First-principles data

formula, symmetry, theory, remark, phonon-limited resistivity at 295 K (along a) [μΩ cm], phonon-limited resistivity at 295 K (along c) [μΩ cm], phonon-limited resistivity at 295 K (from the conductivity's mean over directions) [μΩ cm], "electron mean free path at 295 K, as ρλ over the phonon-limited resistivity [nm]"
NiTe, R-3m, r2SCAN + Boltzmann transport with electron-phonon scattering, "this method missed its lab check; without dispersion, so weakly bound layers or chains may lie too far apart", 18.9, 48.1, 23.7, 4.69